First-principles data

- ordered Mg$_{0.5}$Cd$_{0.5}$S (space group P$\bar{4}$m2): r2SCAN+rVV10 aa component of the lattice thermal conductivity tensor at 300 K (BTE with r2SCAN force constants) 12.38 W m-1 K-1, phonon thermal conductivity along b at 300 K from r²SCAN Boltzmann transport calculations 12.38 W m-1 K-1, κ$_{L}$,c(300 K) from DFT (r2SCAN) + phonon BTE 8.99 W m-1 K-1, mean free path above which phonons carry half of the heat at 300 K (Boltzmann transport, r²SCAN) 82.6 nm, average lattice thermal conductivity κ$_{L}$ at 300 K without isotope scattering (Boltzmann transport equation, r2SCAN) 11.58 W m-1 K-1, 4ph scattering rate Γ$_{4ph}$ normalised by the total rate for heat-carrying modes at 300 K (BTE with r2SCAN force constants) 15.4 %